Calculated properties

Formula & System & Functional & Remark & Result \\
\hline
bare RuAl(110) & S atom (in F3S; bonded to 3 F, and to Ru of the surface) of reacted SF6 (split into F3S (on Ru), 2 × F (on Al and Ru) and F (on Al)), coverage 1.00 per nm² & r²SCAN+rVV10 & other products may be lower & shortest bond length S-F 1.59 Å; longest bond length S-F 1.61 Å; bond length S-Ru (to the surface) 2.01 Å; height above the adsorbate-free surface's top heavy atom 2.2 Å \\
OH/H-terminated Si(100)-(2×1) (one of each per dimer, all OH on the same side of the dimer row) & S atom (in F4S, which has no bond to the surface; bonded to 4 F) of reacted SF6 (split into F4S (with no bond to the surface) and 2 × F (on Si)), surface coverage 0.85 nm⁻² & r²SCAN+rVV10 & other products may be lower & shortest bond length S-F 1.56 Å; longest bond length S-F 1.77 Å; height above the adsorbate-free surface's top heavy atom 1.6 Å \\
clean (001) face of TiSi$_2$ in the C54 structure & S atom (in F3S; bonded to 3 F, and to Si of the surface) of reacted SF6 (split into F3S (on Si) and 3 × F (on Ti)), surface coverage 0.64 nm⁻² & r²SCAN+rVV10 & the thin slab distorts; the surface is metastable, as it has a lower form; other products may be lower & shortest bond length S-F 1.58 Å; longest bond length S-F 1.73 Å; bond length S-Si (to the surface) 2.52 Å; height above the adsorbate-free surface's top heavy atom 2.7 Å \\